Task: estimate the DFT-PBEsol result for the Ga_{In} defect in Zr6AgIn [Pm-3, cubic] (on 1 of 4 sublattice sites).
Answer: substitution energy -0.34 eV

Task: estimate the DFT (r2SCAN) result for the Sn_{P} defect (site 2 of 2) in Al3P2As [P21, monoclinic] (on 1 of 16 sublattice sites) (remark: doubtful).
Answer: substitution energy 3.19 eV

Task: estimate the hybrid DFT (HSE06) result for the Nb_{Ge} defect in Cu2GeTe3 (copper germanium telluride) [Cm, monoclinic] (on 1 of 5 sublattice sites) (remark: doubtful: it includes the strain energy of another functional's geometry).
Answer: substitution energy 0.30 eV

Task: estimate the DFT-PBEsol result for the Cd_{Pd} defect in Sc3Pd2Zn7 [C2/m, monoclinic] (on 1 of 6 sublattice sites).
Answer: substitution energy 0.85 eV

Task: estimate the DFT-PBEsol result for the Sc_{Ti} defect in TiBi4 [C2/c, monoclinic] (on 1 of 6 sublattice sites).
Answer: substitution energy -0.10 eV

Task: estimate the PET-OMat-S (machine-learned potential) result for the Ga_{Si} defect (8-fold site) in V3Ni4Si4 [Immm, orthorhombic] (on 1 of 12 sublattice sites).
Answer: substitution energy 0.90 eV

Q: What does DFT-PBEsol give for the Zn_{Ga} defect in Mo4GaSe8 [F-43m, cubic] (on 1 of 4 sublattice sites)?
A: The substitution energy is 0.33 eV.

Q: What does SevenNet-0 (machine-learned potential) give for the Al_{Hg} defect (site 1 of 2) in Cd3Hg2Zn2S7 [Cm, monoclinic] (on 1 of 6 sublattice sites)?
A: The substitution energy is -2.46 eV.

Task: estimate the r²SCAN+rVV10 result for P substituting for Te (site 1 of 5) in Cd4Zn2STe5 [Cm] (1 in 15).
Answer: substitution energy 1.48 eV

Task: estimate the DFT-PBEsol result for Li substituting for Ca (site 2 of 2) in Ca3As2P [P-62m] (1 in 18).
Answer: substitution energy 1.80 eV

Task: estimate the rev-vdW-DF2 result for the Sb_{Sn} defect in fluorite-type PtSn2 [Fm-3m, cubic] (on 1 of 16 sublattice sites) (remark: doubtful: it includes the strain energy of another functional's geometry).
Answer: substitution energy 0.40 eV

Q: What does hybrid DFT (HSE06) give for Co substituting for Rh (10-fold site) in YRh4Ga6 [P-6m2] (1 in 12) (remark: doubtful: a missing or small moment may come from starting with too little spin, or none)?
A: The substitution energy is 1.96 eV.

Task: estimate the hybrid DFT (HSE06) result for Co substituting for Ni (4-fold site) in CaLa2Ni4Ga2 [C2/m] (1 in 12).
Answer: substitution energy 1.25 eV

Q: What does r²SCAN+rVV10+SOC give for Pt substituting for Ge (site 2 of 3) in IrGe4 [P3121] (1 in 24)?
A: The substitution energy is 0.12 eV.

Task: estimate the PET-OMat-S+D3(BJ) (machine-learned potential) result for the Br_{S} defect (site 1 of 4) in ZrTeS4 [Pmn21, orthorhombic] (on 1 of 16 sublattice sites).
Answer: substitution energy -0.09 eV

Q: What does DFT (r2SCAN) give for the Ta_{Al} defect (next to 3 C) in Al8C3N4 [R-3m, rhombohedral] (on 1 of 24 sublattice sites)?
A: The substitution energy is 1.20 eV.

Q: What does AM05 give for the Cd_{Ta} defect in double perovskite strontium aluminum tantalate (on 1 of 4 sublattice sites) (remark: doubtful: it includes the strain energy of another functional's geometry)?
A: The substitution energy is 12.88 eV.

Q: What does mBEEF give for the Pd_{Ag} defect (next to 8 Ca) in Ca6IrAg5 [C2/m, monoclinic] (on 1 of 15 sublattice sites) (remark: doubtful: it includes the strain energy of another functional's geometry)?
A: The substitution energy is -0.69 eV.

Task: estimate the PET-OMat-S (machine-learned potential) result for the Se_{Sb} defect (site 1 of 2) in In3GaSb4 [C2, monoclinic] (on 1 of 12 sublattice sites).
Answer: substitution energy -0.43 eV

Task: estimate the PET-MAD-S 1.6 (machine-learned potential) result for the Bi_{Sn} defect in SrMgAlSn2 [I-4m2, tetragonal] (on 1 of 10 sublattice sites).
Answer: substitution energy -0.11 eV

Task: estimate the DFT-PBEsol result for the P_{O} defect in Ca6Mg2O [Fm-3m, cubic] (on 1 of 4 sublattice sites).
Answer: substitution energy 3.43 eV

Task: estimate the SevenNet-l3i5 (machine-learned potential) result for the Sb_{Te} defect in Cu2ZnSiS2Te2 [C2, monoclinic] (on 1 of 8 sublattice sites).
Answer: substitution energy 0.71 eV

Q: What does rev-vdW-DF2 give for Ru substituting for Si in NiSi2 [Fm-3m] (1 in 16) (remark: doubtful: it includes the strain energy of another functional's geometry)?
A: The substitution energy is 0.67 eV.

Q: What does DFT (LDA) give for the Sn_{Ga} defect (site 3 of 4) in Ga2AlAsSb2 [Pm, monoclinic] (on 1 of 8 sublattice sites) (remark: doubtful: it includes the strain energy of another functional's geometry)?
A: The substitution energy is 0.82 eV.

Task: estimate the TM result for the Au_{Ag} defect in SrAgSi [I-4m2, tetragonal] (on 1 of 10 sublattice sites) (remark: doubtful: it includes the strain energy of another functional's geometry).
Answer: substitution energy -0.80 eV

Q: What does MACE-MPA-0 (machine-learned potential) give for the Mg_{Ca} defect (13-fold site) in Ca4In2O [I41/amd, tetragonal] (on 1 of 16 sublattice sites)?
A: The substitution energy is 0.68 eV.

Q: What does hybrid DFT (HSE06) give for the Al_{Si} defect in Ag3SiTe4 [I-42m, tetragonal] (on 1 of 5 sublattice sites)?
A: The substitution energy is -0.56 eV.

Q: What does optB88-vdW give for the Bi_{Ga} defect in rock-salt gallium telluride [Fm-3m, cubic] (on 1 of 27 sublattice sites) (remark: doubtful: it includes the strain energy of another functional's geometry)?
A: The substitution energy is 0.61 eV.

Q: What does r²SCAN+SOC give for the Ge_{Ga} defect (next to 2 Co and 3 Ga) in LaCoGa6 [P4/mmm, tetragonal] (on 1 of 24 sublattice sites) (remark: doubtful: it includes the strain energy of another functional's geometry)?
A: The substitution energy is 0.24 eV.

Task: estimate the GAM result for Ti substituting for W (next to 4 Ag, 4 Al and 4 Cu) in W2Ag2CuAl3 [P4mm] (1 in 8) (remark: doubtful: it includes the strain energy of another functional's geometry).
Answer: substitution energy -1.73 eV

Task: estimate the PET-OMat-S (machine-learned potential) result for the Hf_{Sc} defect in ScBiRu2O6 [R3, rhombohedral] (on 1 of 4 sublattice sites).
Answer: substitution energy -0.17 eV

Task: estimate the DFT (r2SCAN) result for Si substituting for C (site 1 of 2) in Hf4NbC2N3 [Cm] (1 in 6) (remark: doubtful: two programs disagree under PBEsol).
Answer: substitution energy 4.25 eV